Crystal & System & Method & Remark & d$_{min}$(Ni–Si) [Å] & Maximum Ni–Si bond length [Å] & Surface–adsorbate Ni–Br bond length [Å] \\
\hline
clean NiSi(010) (Pnma setting, b the shortest axis) & surface Ni atom (bonded to 4 Si, and to Br of the adsorbate; 0.2 Å above the adsorbate-free surface's top heavy atom) beside reacted SiBr4 (split into Br3Si (on Ni and Si) and Br (on Si)), coverage 0.89 per nm² & r²SCAN+rVV10 & the thin slab distorts; the surface is metastable, as it has a lower form; other products may be lower & 2.22 & 2.34 & 2.53 \\